Calculated properties

1. OH-terminated amorphous SiO2 (4.1 OH nm⁻²), gain peak (mostly the Si-O stretch of OH bonded to Si; the lower in wavenumber of 2 such) in the infrared difference spectrum (after less before, reacting groups only, field normal to the surface, 20 cm-1 line width) of the step O-SiHCl2* + H2O → O-SiHCl(OH)* + HCl (earlier: SiHCl3 binds at O-H and loses Cl as HCl), lateral cell size 1.5 nm²: r²SCAN+rVV10 (remark: such values missed their lab check in r2SCAN+rVV10; one small patch, and a learned potential made the glass; the product may have lower forms) wave number (harmonic) 972 cm⁻¹
2. Si(110):H, reaction GeH3SiH3(g) + H* → SiH3* + GeH4(g) (exchange with a surface group; the molecule's Si atom gives one of its own H atoms to the leaving group, and takes the surface's) at a surface Si atom, periodic cell with a 1.25 nm² cross section: transition-state theory on HSE06-D3(BJ)//r²SCAN+rVV10 with a CCSD(T) cluster correction (remark: not checked against measurements) log_10 k(800 °C) for barrier crossing by the adsorbed reactant (k in s⁻¹) 2.7